At the r2SCAN+rVV10 level, the point defect P_As in Cu2As (P4/nmm, no. 129) (P doping level: 25%) shows a density of states within about 0.4 eV of the Fermi level of 0.314 states/eV per atom.

At the r2SCAN meta-GGA level, Ti3HfSi4 (Pm, no. 6) shows a density of states within about 0.4 eV of the Fermi level of 0.336 states/eV per atom.

According to SCAN, a neutral Sn vacancy in SnGe2 (P-3m1) (24-atom cell) has a density of states within about 0.4 eV of the Fermi level of 0.327 states/eV per atom.

At the r2SCAN meta-GGA level, F substituting for O (next to 2 Fe) in Ba2FeNbO6 (P4/mmm) (16.7% F) (remark: not the ground state) shows a density of states within about 0.4 eV of the Fermi level of 0.144 states/eV per atom, a spin polarisation near the Fermi level of -75.39 %, a net spin moment of the cell of 4.224 μB and a largest spin moment on one atom of 3.723 μB.

According to DFT (PBEsol), C substituting for N (site 3 of 4) in Ta5NbN6 (Pmm2) (1 in 12) has a density of states within about 0.4 eV of the Fermi level of 0.236 states/eV per atom.

At the DFT (PBE) level, Al2Cu2Ag (R3m, no. 160) shows a density of states within about 0.4 eV of the Fermi level of 0.318 states/eV per atom.

At the PBE+D3(BJ) level, Zr3SnS8 (P-3m1) shows a density of states within about 0.4 eV of the Fermi level of 0.109 states/eV per atom.

At the rev-vdW-DF2 level, NiTi3Si4 (Pm, no. 6) shows a density of states within about 0.4 eV of the Fermi level of 0.520 states/eV per atom.

According to r2SCAN meta-GGA, the neutral point defect V_Ga (site 6 of 6) in Ga6N5P (P3m1, no. 156) (simulation box of 36 atoms) has a density of states within about 0.4 eV of the Fermi level of 0.196 states/eV per atom.

According to DFT (PBEsol), Al substituting for Si in NiSi (Pmmn) (12.5% Al) has a density of states within about 0.4 eV of the Fermi level of 0.219 states/eV per atom.

According to SCAN, a neutral As vacancy (next to 3 Mn and 6 Pd) in MnPdAs (P31m) (27-atom cell) has a density of states within about 0.4 eV of the Fermi level of 0.343 states/eV per atom, a spin polarisation near the Fermi level of 17.20 %, a net spin moment of the cell of 37.12 μB and a largest spin moment on one atom of 4.204 μB.

At the DFT-LDA level, Mn2CoNiSb2 (R3m) shows a density of states within about 0.4 eV of the Fermi level of 0.428 states/eV per atom, a spin polarisation near the Fermi level of 71.88 % and a largest spin moment on one atom of 3.699 μB.

According to DFT (PBEsol), the point defect N_O (3-fold site) in monoclinic barium bismuthate (C2/m, no. 12) (N doping level: 8.33%) has a density of states within about 0.4 eV of the Fermi level of 0.136 states/eV per atom.

According to DFT (PBEsol), the point defect Ge_C (next to 6 Ta) in TiTa2C3 (P-3m1, no. 164) (1 of 12 replaced) has a density of states within about 0.4 eV of the Fermi level of 0.308 states/eV per atom.

According to WC, InGa2Bi3 (P3m1) has a density of states within about 0.4 eV of the Fermi level of 0.167 states/eV per atom.

According to PBE+D2, MoCuKN2 (P-4m2, no. 115) has a density of states within about 0.4 eV of the Fermi level of 0.567 states/eV per atom.

At the DFT (PBE) level, the point defect Ag_Ni in ZnNiCaP2 (I-4m2, no. 119) (1 of 5 replaced) shows a density of states within about 0.4 eV of the Fermi level of 0.388 states/eV per atom.

According to r2SCAN+D3(BJ), Ga2AsSb (P3m1, no. 156) has a density of states within about 0.4 eV of the Fermi level of 0.034 states/eV per atom.

According to DFT (PBE), the point defect In_Ag (next to 12 Ag) in Ag7Li (Fm-3m, no. 225) (In doping level: 14.3%) (remark: doubtful) has a density of states within about 0.4 eV of the Fermi level of 0.230 states/eV per atom.

At the DFT (PBEsol) level, ZnCu6Ge (P-6m2, no. 187) shows a density of states within about 0.4 eV of the Fermi level of 0.309 states/eV per atom.

According to DFT (PBEsol), Ni20Fe3B6 (Fm-3m, no. 225) (remark: doubtful: the average over energy may be far from the value at the Fermi level itself, and can even change the other way) has a density of states within about 0.4 eV of the Fermi level of 0.788 states/eV per atom and a spin polarisation near the Fermi level of -25.99 %.

According to DFT-LDA, a neutral Fe vacancy in CaFeOS (P63mc) (32-atom cell) (remark: not the ground state) has a density of states within about 0.4 eV of the Fermi level of 0.617 states/eV per atom, a spin polarisation near the Fermi level of -57.84 %, a net spin moment of the cell of 28.88 μB and a largest spin moment on one atom of 3.460 μB.

At the r2SCAN meta-GGA level, Ir3ThB2 (P6/mmm, no. 191) shows a density of states within about 0.4 eV of the Fermi level of 0.349 states/eV per atom.

According to DFT (PBE), lanthanum hexaboride (Pm-3m, no. 221) (remark: doubtful) has a density of states within about 0.4 eV of the Fermi level of 0.135 states/eV per atom.